DFT results

Compound; Space group; Method; Remark; net magnetization [μB per atom]
europium vanadium oxide EuVO4; I41/amd, #141; r2SCAN+D4; -; 1.00
NaYbP2S6; P-1; LDA; -; 0.09
NiSO4·H2O; C2/c, #15; PBE+D3; "D3 may have made this false; in its own antiferromagnetic order"; 0.00
cerium ruthenium phosphide CeRu4P12; Im-3, #204; vdW-DF2; -; 0.00